Computed values

tetragonal GeO2, In_{Ge} center by DD-RSH-CAM → minimum In–O interatomic distance in charge state +1 2.00 Å, Δr(In) from the lattice site, q = +1 0.20 Å